DFT results

Formula; Symmetry; System; Method; Remark; Result
added chlorine atom in amorphous WN; -; average over simulation cells, zero-point energy not included; RPBE on rescaled r2SCAN geometries; "not checked against measurements; leaves out a cell with no converged saddle; for H in metallic glasses such barriers are mostly above the measured ones; a learned potential made the glass"; activation energy of permeation (per atom, from Cl2 gas) 5.07 eV
Si-terminated C54 TiSi2(111) with a flat, clean surface; -; cut with its top layer 0.33 Å above the next (Ti) layer, primitive surface cell, with a the shortest axis and c the longest; PBEsol + Boltzmann transport; the same calculation in r2SCAN missed its lab check on pure metals; "diffuseness 1 - p of electron scattering (share of drift momentum lost, 0 if specular) 0.478; added resistivity times thickness per surface of a thick film (averaged over current directions) 11.64 μΩ cm nm; added resistivity times thickness per surface of a thick film (current along [1-10]) 12.17 μΩ cm nm; added resistivity times thickness per surface of a thick film (current perpendicular to [1-10]) 11.11 μΩ cm nm; diffuseness 1 - p of electron scattering (share of drift momentum lost, 0 if specular) (before relaxation) 0.492; added resistivity times thickness per surface of a thick film (if it were fully diffuse) 24.38 μΩ cm nm"
reaction CHF2CHF2(g) + e⁻ → CHF2CHF⁻(g, weakly bound fragment complex) + F(g); -; parent molecule: 1,1,2,2-tetrafluoroethane; ωB97M-V//ωB97X-D3(BJ); not checked against measurements; thermochemical threshold energy at 0 K 3.23 eV
amorphous In-Ga mixed oxide with a molar In-to-Ga ratio of 1:5; -; O atom (bonded to 3 Ga at 1.83 to 1.90 Å), pristine, quenched model 1; r²SCAN; "such values missed their lab check; a learned potential made the glass"; "quadrupole coupling C_Q of ¹⁷O 6.22 MHz; field-gradient asymmetry η 0.33"
α-quartz SiO2(0001) with 9.7 geminal silanols per nm²; -; "O atom (bonded to C and Al; accepting an H bond from O) of intact adsorbed AlMe2(OiPr), coverage 0.70 per nm²"; PBEsol ΔSCF on r2SCAN+rVV10 geometries; its lab check passed, but had no case like this; "core-level O 1s binding energy (from the vacuum level of the adsorbate-free surface, calibrated to one measured line) 536.65 eV; core-level O 1s binding-energy shift (relative to the substrate's own line) -1.33 eV"
substitutional F at the O site in a-InGaZnO with In:Ga:Zn = 2:1:2; -; O site with Zn–O = 1.97 Å and In–O = 2.04, 2.09 Å before defect formation; HSE06 (relaxed in HSE06); "a learned potential made the glass; not checked against measurements; one site in one model"; transition level below conduction band (+1/-1) -1.43 eV
amorphous In-Zn mixed oxide with a molar In-to-Zn ratio of 1:1; -; O atom (neighbours Zn at 1.95 Å (which has 5 O), Zn at 1.98 Å (4 O), Zn at 2.07 Å (5 O), In at 2.24 Å (6 O)), quenched structure 2, no defects, broadening of 1 eV, energy axis shifted so the ZnO peak matches experiment; r2SCAN with half a core hole; "such values missed their lab check; a learned potential made the glass"; "onset of the O K-edge absorption (where the cross-section reaches 0.25 Mb) 531.92 eV; centroid of the O K-edge absorption (over 528 to 548 eV) 538.58 eV; peak energy of the O K-edge absorption (1st of 2 peaks) 534.3 eV; peak energy of the O K-edge absorption (2nd of 2 peaks) 536.9 eV"
reaction Ru(C2H5)Cp(CO)2* + O* → Ru(C2H4)Cp(CO)2* + OH* on Ru(10-15); -; -; harmonic transition-state theory on RPBE//rev-vdW-DF2; -; "log10 of the forward rate constant in s⁻¹ (200 °C, per site at unit coverages) -10.2; log10 of the forward rate constant in s⁻¹ (300 °C, per site at unit coverages) -6.3; log10 of the forward rate constant in s⁻¹ (400 °C, per site at unit coverages) -3.5; log10 of the backward rate constant in s⁻¹ (300 °C, per site at unit coverages) -13.8"
wurtzite Zn0.67Mg0.33O with Li on 4.17% of the cation sites and compensating vacancies on 2.08% of the O sites; -; fully relaxed Zn30Mg16Li2O47 supercell, one special quasi-random structure; r2SCAN+rVV10; not checked against measurements; electromechanical coupling kt² 14.8 %
Mo_i in amorphous TaC; -; initial guess: largest voids, structure relaxed, mean across sites; PBEsol on r2SCAN geometries; "the same calculation in r2SCAN missed its lab check; a learned potential made the glass; a lower path may be missing; the glass settled further at some sites; single hops understate the barrier to diffusion"; "barrier of the easiest single hop 1.99 eV; solution energy at the easiest hop's saddle (against bulk Mo) 1.07 eV"
P-doped silica glass (PSG, atomic P/Si = 1/8, Si32P4O74 supercell); -; one H2 molecule, in the ring of 9 Si, 2 P and 11 O forming one cell's limiting constriction, whose centre lies 1.42 Å from the nearest atom of the undistorted network, shortest contact 1.98 Å for H···O; rev-vdW-DF2 on r2SCAN+rVV10 geometries; "not checked against measurements; the glass is a bond-switching model"; "barrier to permeation (highest point of the easiest path through the glass, relative to the free gas) 0.50 eV; barrier to diffusion (highest point of the easiest path through the glass, relative to the lowest site) 0.62 eV"
α-Al2O3; R-3c; vacancy-F pair (V(Al)–F(O)), charge -1, spin 1/2, about C1 symmetry, nucleus: F with 3 Al at 1.84 to 2.05 Å, part of the defect, 3.1 Å from the atom with the most spin; HSE06; -; "net spin on the atom (in its Voronoi cell) 0.001 electrons; net p spin on the atom (in its PAW sphere) 0.001 electrons"
aqueous [Co(H2NSO3)(H2O)5]⁺ ion; -; "octahedral, quartet, ligand bound by 1 amide N; ligand, in any protonation state: sulfamate"; B3LYP-D4/C-PCM with no outer waters; -; highest harmonic wavenumber 3825 cm-1
the gas-phase reaction Zr(NMe2)3(Me-amd) → Zr(NMe2)2(Me-amd) + NMe2; -; Me-amd: N,N'-dimethylacetamidinato; ωB97M(2)//PBE0-D3(BJ); not checked against measurements; bond dissociation enthalpy at 298 K 359.0 kJ/mol
H-passivated Si(001)-(2×1); -; "reaction Si3H8(g) + H* → Si2H5* + SiH4(g) (exchange with a surface group; the molecule's Si atom gives one of its own H atoms to the leaving group, and takes the surface's) at a surface Si atom, 2.36 nm² surface cell"; ωB97M-V//r2SCAN+rVV10; not checked against measurements; "adsorption energy before reaction (negative if bound) -0.61 eV; reaction energy (from the separated reactants to the separated products) -0.46 eV; reaction energy (from the separated reactants to the adsorbed products, before desorption) -0.70 eV; desorption energy of the gaseous product 0.23 eV"
unmodified copper (111); -; ordered monolayer of the alkyne C14H26 (R-C≡CH → RCC* + ½ H2, R = dodecyl), packing density 3.64 molecules/nm², 1 per supercell; rev-vdW-DF2; "this kind of calculation missed its lab check; such tilts were far too large"; tilt of the tails from the surface normal 53 degrees
Ni(CO)3 adsorbed on Si-terminated NiSi2(111); -; -; RPBE//rev-vdW-DF2; the same calculation in rev-vdW-DF2 missed its lab check; formation energy (against Ni(s), CH4(g), H2O(g) and H2(g)) 5.95 eV
pristine monoclinic HfO2(001); -; "surface Hf atom (bonded to 6 O; 0.8 Å below the adsorbate-free surface's top heavy atom) beside reacted HF (split into F (on Hf) and H (on O)), coverage = 0.95/nm2"; PBEsol ΔSCF on r2SCAN+rVV10 geometries; "its lab check passed, but had no case like this; the surface is metastable, as it has a lower form; other products may be lower; less sure for a transition metal in a compound"; core-level Hf 4f7/2 binding-energy shift (relative to the substrate's own line) 0.11 eV
anatase TiO2:Dy,Ta (1 Dy and 1 Ta at Ti sites, 8-formula-unit cell); -; lowest-energy configuration found, relaxed to zero stress, space group P1, parent anatase axes with a ≤ b, single domain at 0 K and constant strain; r2SCAN+rVV10 with PBEsol's Born charges and ε∞; "this method missed its lab check; functionals disagree on whether it's polar; the cell is polar, so this may be a frozen ferroelectric's response"; "mean static permittivity 45.3; static permittivity along a 53.1; static permittivity along b 59.8; static permittivity along c 23.0"
triply O-backbonded Si dangling bond near the interface of nitrogen-incorporated SiO2 on Si(001); -; 5.8 Å into the amorphous SiO2 from interface 1, total charge 0, reaction: Si-H → bare Si + H on a nearby anion; HSE06 + transition-state theory with a kT/h prefactor; "one path at one site in one model; this method missed its lab check"; "log10 of the zero-point-corrected forward rate per second (at 125 °C) -31.9; log10 of the zero-point-corrected forward rate per second (at 400 °C) -13.4; log10 of the zero-point-corrected reverse rate per second (at 125 °C) -0.2; log10 of the zero-point-corrected reverse rate per second (at 400 °C) 5.4"
dissociative electron capture by gaseous FeF(CO)3 to give Fe(CO)3 + F⁻; -; -; ωB97M-V//ωB97X-D3(BJ); "not checked against measurements; a ground state's spin is unsure"; thermochemical threshold energy at 0 K 1.34 eV
gas-phase reaction Ag(OEt) → Ag(OH) + C2H4; -; -; ωB97M-V//PBE0-D3(BJ); not checked against measurements; "reaction enthalpy at 298 K 54.1 kJ/mol; Gibbs energy of reaction at 298 K and 1 bar 11 kJ/mol; Gibbs energy of reaction at 500 K and 1 bar -20 kJ/mol; Gibbs energy of reaction at 700 K and 1 bar -50 kJ/mol"
wurtzite-phase Al0.86Sc0.14N(0001) layer between two platinum (111) contacts held at the same potential; -; MFM stack with abrupt interfaces, single-domain FE of 8 cation layers, lower-fraction cation in ordered zigzag chains, FCC platinum strained to the FE lattice; LDA on r2SCAN+rVV10 geometries; the same calculation in HSE06 missed its lab check; "electron barrier (interface that the polarization points away from) 2.07 eV; electron barrier (interface that the polarization points toward) 2.25 eV; hole barrier (interface that the polarization points away from) 1.32 eV; hole barrier (interface that the polarization points toward) 1.13 eV"
amorphous Si3N4 with 4.3×10¹⁴ cm⁻² NH2 and 4.3×10¹⁴ cm⁻² NH; -; "reaction [C2H3O2]* + MoO2Br2 → Br* + [C2H3O2]MoO2Br at a full inhibitor layer of acetic acid (bound by AcOH + NH2* → C2H3O2* + NH3; 4.3 per nm²), 1.16 nm² supercell"; r2SCAN+rVV10; "not checked against measurements; from a constrained structure, not a true saddle; its edge-sharing tetrahedra may be unusually reactive; one patch of a glass that a learned potential made; the slab has a lower form"; "transition-state energy (relative to the separated reactants) 1.42 eV; activation barrier (from the adsorbed state) 2.40 eV"